Within r2SCAN+rVV10, C2H8Li2N10O3 (P-1) is found to have an elastic stiffness constant C44 of 19.8 GPa, an elastic stiffness constant C55 of 13.1 GPa, an elastic stiffness constant C66 of 14.0 GPa, an elastic stiffness constant C14 of -6.4 GPa, an elastic stiffness constant C15 of 3.5 GPa and an elastic stiffness constant C16 of 6.5 GPa.
AlS2SeY4 (P2/m) was studied in DFT (r2SCAN), where its elastic stiffness constant C46 equals 25.2 GPa.
O7P2V2 (C2/m) was studied in r2SCAN+U, where its elastic stiffness constant C46 equals 24.9 GPa.
Ge4La2PdPt (Amm2) was studied in DFT (r2SCAN), where its elastic stiffness constant C44 equals 53.1 GPa, its elastic stiffness constant C55 equals 51.9 GPa and its elastic stiffness constant C66 equals 39.1 GPa.
AsTe5Ti4 (C2/m) was studied in DFT (r2SCAN), where its elastic stiffness constant C44 equals 36.8 GPa, its elastic stiffness constant C55 equals 31.4 GPa, its elastic stiffness constant C66 equals 34.7 GPa, its elastic stiffness constant C15 equals 5.5 GPa, its elastic stiffness constant C25 equals -6.1 GPa and its elastic stiffness constant C35 equals -7.4 GPa.
Within r2SCAN+rVV10, Cs2Ni3Se4 (Fmmm) is found to have an elastic stiffness constant C44 of 8.4 GPa, an elastic stiffness constant C55 of 10.2 GPa and an elastic stiffness constant C66 of 19.1 GPa.
Ru2GeAs (Pmc21) was studied in DFT (r2SCAN), where its elastic stiffness constant C11 equals 278 GPa, its elastic stiffness constant C12 equals 114 GPa, its elastic stiffness constant C13 equals 135 GPa, its elastic stiffness constant C22 equals 348 GPa, its elastic stiffness constant C23 equals 176 GPa and its elastic stiffness constant C33 equals 367 GPa.
GaMg4Sn3 (P4/mmm) was studied in DFT (r2SCAN), where its elastic stiffness constant C11 equals 73.9 GPa, its elastic stiffness constant C12 equals 40.3 GPa, its elastic stiffness constant C13 equals 36.8 GPa, its elastic stiffness constant C33 equals 86.4 GPa, its elastic stiffness constant C44 equals 11.3 GPa and its elastic stiffness constant C66 equals 7.8 GPa.
Within r2SCAN+rVV10, La2Sn3Bi3 (Pmmm) is found to have an elastic stiffness constant C11 of 78.0 GPa, an elastic stiffness constant C12 of 54.2 GPa, an elastic stiffness constant C13 of 51.4 GPa, an elastic stiffness constant C22 of 72.5 GPa, an elastic stiffness constant C23 of 48.8 GPa and an elastic stiffness constant C33 of 69.2 GPa.
Within DFT (r2SCAN), Ga4La2Pd3Pt (P-4m2) (remark: elastically unstable) is found to have an elastic stiffness constant C11 of 153 GPa, an elastic stiffness constant C12 of 70.3 GPa, an elastic stiffness constant C13 of 104 GPa, an elastic stiffness constant C33 of 140 GPa, an elastic stiffness constant C44 of 32.0 GPa and an elastic stiffness constant C66 of -4.9 GPa.
Na3BiO3 (I-43m) was studied in DFT (r2SCAN), where its elastic stiffness constant C11 equals 81.9 GPa, its elastic stiffness constant C12 equals 26.6 GPa and its elastic stiffness constant C44 equals 29.8 GPa.
Within DFT (r2SCAN), AuCo2S4 (Fd-3m) is found to have an elastic stiffness constant C11 of 170 GPa, an elastic stiffness constant C12 of 99.4 GPa and an elastic stiffness constant C44 of 39.4 GPa.
Ca3Au2Ga4 (C2/m) was studied in DFT (r2SCAN), where its elastic stiffness constant C44 equals 41.4 GPa, its elastic stiffness constant C55 equals 32.2 GPa, its elastic stiffness constant C66 equals 42.6 GPa, its elastic stiffness constant C15 equals -13.8 GPa, its elastic stiffness constant C25 equals -6.0 GPa and its elastic stiffness constant C35 equals -17.1 GPa.
Within DFT (r2SCAN), LaNi4Rh (Cmmm) is found to have an elastic stiffness constant C44 of 62.7 GPa, an elastic stiffness constant C55 of 73.4 GPa and an elastic stiffness constant C66 of 58.8 GPa.
C4H8F2O6Pb2S2 (C2/c) was studied in r2SCAN+rVV10, where its elastic stiffness constant C11 equals 100 GPa, its elastic stiffness constant C12 equals 42.7 GPa, its elastic stiffness constant C13 equals 49.6 GPa, its elastic stiffness constant C22 equals 53.5 GPa, its elastic stiffness constant C23 equals 21.1 GPa and its elastic stiffness constant C33 equals 52.8 GPa.
Within DFT (r2SCAN), Ir3U (Pm-3m) is found to have an elastic stiffness constant C11 of 442 GPa, an elastic stiffness constant C12 of 191 GPa and an elastic stiffness constant C44 of 141 GPa.